First-principles data

[DFT-PBE] delta-tungsten mononitride in P-6m2, hexagonal: near-Fermi-level density of states (DOS, window half-width ≈ 0.2 eV) = 0.530 states/eV per atom, Fermi-surface average of vF = 6.909 10⁵ m/s, VRH shear modulus G = 165.3 GPa, Young's modulus (Voigt–Reuss–Hill average) = 432.6 GPa, ΔE relative to the WZ phase = -3.68 meV per atom, VRH Poisson's ratio = 0.308 [experiment: WN (phase not stated): Young's modulus = 390 GPa (single crystal)]